First-principles data

formula	space group	case	method	result
Fe3PtPd2	Pmmm	(110) surface, 4.3 Å film	r²SCAN	magnetic moment 1.8 μB per atom
YCu3Al2	P6/mmm, no. 191	neutral Y on the Al site, periodic cell with 54 atoms	r2SCAN+SOC	average DOS within approximately ±0.4 eV of the Fermi level 0.400 states/eV per atom